Computed values

Calculations on Sc2NiC2 (Cmcm, orthorhombic) with r²SCAN yield a density of 4.70 g/cm3, a formation energy ΔEcp relative to the most competing phases of 70 meV atom⁻¹, a cohesive energy of 6.07 eV per atom and a density of states at the Fermi level of 0.48 per eV per atom.
With r²SCAN, we obtain for Nb3W2Ge3 (C2/m, monoclinic) a ΔHf of -0.3 eV per atom.
With r²SCAN, we obtain for NaCoNiAs2 (I-4m2, tetragonal) a bulk modulus B0 of 64 GPa.
Calculations on Lu3BO6 (Cmc21, orthorhombic) with r²SCAN yield a density of 9.15 g/cm3, a formation energy ΔEcp relative to the most competing phases of 68 meV atom⁻¹ and a cohesive energy of 7.15 eV per atom.
With r2SCAN+U, we obtain for LuFeO3 (Cmcm, orthorhombic) a density of 8.65 g/cm3 and a formation energy ΔEcp relative to the most competing phases of 62 meV atom⁻¹. In the lab, LuFeO3 (Pnma) shows a density of 8.46 g/cm³ (single crystal, X-ray density, X-ray diffraction).
Calculations on EuGa2O(BO3)2 (C2, monoclinic) with r²SCAN (remark: the magnetic order is undecided) yield a largest atom-resolved magnetic moment of 6.76 Bohr magnetons, a volume magnetization μ0M of 0.48 T, an absolute DOS spin polarization at EF of 84 % and a lowest energy among non-FM spin configurations, referenced to FM of 0.0 meV per magnetic atom.
Calculations on NaAgBi2S4 (Cmc21, orthorhombic) with r2SCAN+D3 yield a theoretical energy band gap of 1.3 eV.
With GW (G₀W₀@r2SCAN), we obtain for Zr3N2Se2Br2 (P-3m1, trigonal) (start: r²SCAN) a theoretical energy band gap of 1.1 eV.
With r2SCAN+rVV10, we obtain for kesterite Na2ZnSnS4 a density of 3.11 g/cm3, a formation energy ΔEcp relative to the most competing phases of 48 meV atom⁻¹ and a cohesive energy of 3.45 eV per atom.
With r²SCAN, we obtain for Ni2VSi (I4/mmm) a largest atom-resolved magnetic moment of 1.05 Bohr magnetons, a volume magnetization μ0M of 0.00 T, an absolute DOS spin polarization at EF of 0.0 % and a lowest energy among non-FM spin configurations, referenced to FM of -26 meV per magnetic atom.
With r²SCAN, we obtain for LiCuBe4 (F-43m) a ΔHf of -0.1 eV per atom.
Calculations on ZnNi(CN)2 (P3m1, trigonal) with HSE06 yield a theoretical energy band gap of 0.4 eV.
Calculations on LaPdSb (P63mc, hexagonal) with r2SCAN+rVV10 yield a ΔHf of -1.3 eV per atom.
Calculations on Cs4Ag2Te3 (Cmcm, orthorhombic) with r²SCAN yield a ΔHf of -0.9 eV per atom.
With r²SCAN, we obtain for BaRu2Si2 (I4/mmm, tetragonal) a theoretical energy band gap of 0.0 eV.
Calculations on NaHgO (P4/nmm) with HSE06 yield a net magnetic moment μ of 0.0 Bohr magnetons per atom.